Computed values

Ta₂Se (space group P4/nmm, #129), Zr dopant on a Ta site (ZrTa) (14-fold site), 1 out of 16 | rev-vdW-DF2 | ΔE_sub 0.08 eV
tetragonal platinum monosulfide, Bi dopant on a Pt site (BiPt), 1 out of 16 | MACE-MPA-0 (machine-learned potential) | ΔE_sub 0.82 eV